low-density amorphous structure of InGaZnO₄ at 5.53 grams per cubic centimetre, In atom (bonded to 5 O; to 6 O without the defect; 2.58 Å from the defect) at an O vacancy holding one H (charge -1; as H on metal; the missing O was bonded to 3 In and 1 Ga; nearest metals Ga at 1.9 Å, In at 2.6 Å, In at 2.7 Å, In at 3.1 Å and Ga at 3.2 Å); r2SCAN meta-GGA (remark: such values missed their lab check, which had only other elements; a learned potential made the glass; metals trap two of the electrons, and in HSE06 such forms are almost never as stable as charge +1; includes a lasting rearrangement of the glass); C_Q (e²qQ/h) of ¹¹⁵In 239 MHz; electric-field-gradient (EFG) asymmetry η 0.53